Relaxed structures from a DFT study of Ca on Ga's site next to In on Ga's site in Ga2O3 (C2/m); on the Ga site with 6 O at a mean 2.00 Å and the Ga site with 6 O at a mean 2.00 Å

They can include metastable forms, forms that only their symmetry keeps from distorting, and reference structures, such as a clean host or a free molecule. Many lattices were held, and may come from another functional. Learned potentials proposed many of the starting structures, and made any amorphous part.

A supercell with the defect (1 Ca, 66 Ga, 1 In and 102 O atoms, charge +1, net moment 2 μB), relaxed in HSE06:
170
Lattice="-3.3507 -4.5598 -11.2842 -1.3888 -12.1593 5.641 -10.8679 6.0797 -5.6454" pbc="T T T"
Ga -13.512 1.503 -15.267
O -13.029 -4.577 -13.5
O -13.059 -1.519 -13.498
O -13.04 1.519 -13.5
Ga -10.16 -0.008 -12.958
Ga -10.169 -3.054 -12.947
O -9.175 -4.573 -12.652
O -9.19 -1.534 -12.644
Ga -13.373 -3.051 -12.353
Ga -13.405 -6.084 -12.335
Ga -13.379 0.003 -12.34
O -11.512 -3.05 -11.659
O -11.494 -0.001 -11.658
O -11.503 -6.105 -11.65
O -5.383 -4.571 -11.635
O -7.417 -6.091 -10.979
O -13.586 -7.619 -10.933
O -13.577 -4.575 -10.944
O -7.451 -3.073 -10.905
O -13.543 -1.533 -10.949
Ga -11.725 -10.669 -10.263
Ga -11.72 -4.54 -10.26
Ga -11.731 -7.605 -10.233
Ga -5.539 -6.1 -10.236
Ga -5.556 -3.067 -10.233
Ga -11.678 -1.512 -10.249
Ga -11.674 1.522 -10.239
O -9.814 -4.524 -9.957
Ga -8.843 -9.173 -9.858
O -3.648 -6.091 -9.891
Ga -8.842 -6.04 -9.866
O -9.785 -1.521 -9.906
O -9.776 1.506 -9.924
O -9.773 -7.606 -9.816
Ga -8.791 -3.03 -9.605
Ga -8.804 -0.009 -9.594
O -12.04 -12.168 -9.078
O -12.077 -9.158 -9.129
O -12.083 -6.054 -9.132
O -5.936 -4.601 -9.067
O -12.059 -3.025 -9.092
O -5.893 -1.564 -9.059
O -12.042 0.004 -9.086
O -12.013 3.045 -9.078
O -5.947 -7.605 -9.045
O -8.288 -9.451 -8.064
O -8.282 -5.781 -8.063
O -8.35 -12.226 -7.809
O -8.375 -2.965 -7.829
O -8.327 0.029 -7.836
Ga -5.45 -13.686 -7.297
Ga -5.418 -10.66 -7.293
Ga -11.675 -9.147 -7.349
Ga -5.335 -7.625 -7.296
Ga -11.691 -6.051 -7.345
Ga -5.414 -4.542 -7.31
Ga -11.597 -3.021 -7.32
Ga -5.44 -1.525 -7.289
Ga -11.592 0.01 -7.308
Ga -11.557 3.042 -7.307
O -10.558 -10.615 -7.071
O -10.802 -7.596 -7.141
O -10.602 -4.565 -7.087
O -4.445 -12.178 -7.023
O -4.394 -9.164 -7.042
O -4.431 -6.061 -7.009
O -4.432 -3.034 -7.015
O -10.609 -1.505 -7.009
O -10.592 1.517 -7.009
O -10.579 4.561 -7.014
Ga -8.672 -13.743 -6.667
Ca -8.718 -7.622 -6.726
Ga -2.532 -3.045 -6.684
Ga -8.694 -1.454 -6.675
Ga -8.678 1.539 -6.677
Ga -8.687 -10.802 -6.552
Ga -8.736 -4.385 -6.584
O -6.793 -4.451 -6.068
O -6.775 -13.711 -5.984
O -6.761 -10.7 -6.008
O -12.923 -9.144 -5.988
O -6.619 -7.726 -5.983
O -12.936 -6.053 -5.978
O -6.777 -1.492 -5.995
O -6.773 1.528 -6.001
O -8.926 -5.874 -5.299
O -2.678 -4.554 -5.299
O -8.864 -2.946 -5.253
O -2.693 -1.519 -5.281
O -8.842 0.025 -5.276
O -8.835 3.037 -5.28
O -8.835 -12.242 -5.232
O -8.807 -9.327 -5.233
Ga -6.91 -12.218 -4.562
Ga -6.899 -9.195 -4.586
Ga -13.053 -7.599 -4.598
In -6.913 -6.083 -4.572
Ga -6.919 -2.968 -4.594
Ga -6.937 0.031 -4.599
Ga -6.948 3.039 -4.592
O -5.039 -15.228 -4.251
O -5.006 -12.194 -4.263
O -11.12 -7.608 -4.314
O -11.201 -4.512 -4.271
O -5.005 -3.04 -4.261
O -5.028 0.007 -4.264
O -11.172 1.528 -4.254
O -4.984 -9.151 -4.235
O -4.872 -6.088 -4.213
O -11.197 -1.486 -4.249
Ga -4.035 -13.715 -3.967
Ga -4.016 -10.678 -3.963
Ga -10.158 -9.145 -3.978
Ga -3.964 -7.646 -3.967
Ga -10.227 -6.035 -3.987
Ga -3.967 -4.537 -3.978
Ga -10.208 -3.004 -3.958
Ga -4.031 -1.507 -3.999
Ga -10.175 0.011 -3.975
Ga -10.159 3.037 -3.984
O -7.229 -10.707 -3.421
O -7.354 -7.753 -3.375
O -7.305 -4.398 -3.383
O -7.271 -1.477 -3.439
O -7.286 1.527 -3.431
O -3.551 -13.691 -2.2
O -3.562 -10.664 -2.188
O -9.741 -9.124 -2.201
O -3.552 -7.626 -2.181
O -9.717 -6.067 -2.226
O -3.531 -4.552 -2.206
O -9.72 -3.035 -2.202
O -3.55 -1.52 -2.233
O -3.57 1.498 -2.205
Ga -6.832 -1.519 -1.678
Ga -6.811 -10.652 -1.646
Ga -6.823 -7.627 -1.631
Ga -6.825 -4.524 -1.645
O -5.83 -12.176 -1.356
O -5.845 -6.072 -1.422
O -11.973 -4.561 -1.375
O -5.824 -9.135 -1.339
O -5.819 -3.018 -1.302
Ga -10.059 -7.596 -1.074
Ga -3.917 -6.094 -1.082
Ga -10.062 -4.557 -1.059
Ga -3.885 -3.036 -1.1
Ga -3.905 -0.013 -1.078
Ga -3.934 -12.174 -1.03
Ga -3.923 -9.138 -1.032
O -2.045 -9.112 -0.351
O -8.183 -7.607 -0.365
O -8.159 -4.554 -0.357
O -2.048 -6.071 -0.346
O -2.023 -3.036 -0.346
O -10.239 -6.095 0.335
O -4.08 -4.554 0.3
O -4.104 -10.629 0.378
O -4.108 -7.578 0.38
Ga -2.199 -4.556 1.047
Ga -2.233 -10.625 1.065
Ga -2.231 -7.589 1.053
O -6.46 -6.13 1.311
O -6.43 -9.118 1.391
Ga -5.44 -10.632 1.666
Ga -5.428 -7.614 1.698
O -2.526 -12.165 2.213
O -2.58 -9.101 2.219
O -2.602 -6.045 2.23
Ga -2.086 -12.16 3.987
